Cs2Ca3I8 [C2/m]
functional: r2SCAN+rVV10
net spin moment: 0.00 μ_B/atom

sodium metagermanate [Cmc21]
functional: r²SCAN
net spin moment: 0.00 μ_B/atom

LuBi3O6 [R-3]
functional: HSE
calculated E_gap: 3.45 eV

La5Ag3 [I4/mcm]
functional: r²SCAN
net spin moment: 0.31 μ_B/atom

SrCaCuGe3 [Fmmm]
functional: r²SCAN
calculated E_gap: 0.00 eV

CaCdGe [P-62m]
functional: r²SCAN
formation energy: -0.58 eV per atom

LN-type zinc tin trioxide
functional: r2SCAN, quasi-harmonic to first order
direction-averaged linear expansion coefficient α_L(300 K) computed with the r2SCAN functional: 7.3 ppm/°C
average linear thermal expansion coefficient from 300 to 1000 K calculated with r2SCAN: 8.7 ppm/°C
r2SCAN-calculated mean Grüneisen constant at 300 K: 1.45
(∂P/∂T)_V at 300 K (r2SCAN): 4.13 MPa/K

Mn6Co6Ga3Ge [R-3m], (0001) surface
functional: r²SCAN
E_surf: 1.83 J/m²

Bi2Cu4O5 [Pnna]
functional: derived from DFT (r2SCAN)
energy gap E_g of the r²SCAN calculation used as input to G₀W₀: 1.33 eV

MnCo3Ge2 [P-3m1], (10-12) surface
functional: r²SCAN
work function: 4.64 eV

GaPSe2S2 [P222]
functional: optB86b-vdW
average volume per atom: 26.5 Å^3/atom

V3Cr2B6 [Cmmm], (131) surface, spin-paired calculation
functional: r²SCAN
work function: 4.82 eV

CaB2C6 [Amm2]
functional: AFQMC on cohesion (with the RPA's size correction)
atomisation energy per atom calculated with AFQMC: 6.712 eV per atom
relative correlation contribution to the cohesive energy: 27 %

chalcopyrite CdSnP2 [I-42d]
functional: HSE
bulk modulus K at the HSE06 level: 65.5 GPa
HSE06 shear modulus G: 33 GPa
Young's modulus calculated with HSE06: 84 GPa

Mn2FeTaO6 [R3]
functional: HSE
net spin moment: 0.50 μ_B/atom

Zr4PbC3 [R-3m]
functional: r²SCAN
ratio of the DOS at E_F to the average DOS on the fuller side: 0.64
average density of states on the fuller side: 0.49 per eV per atom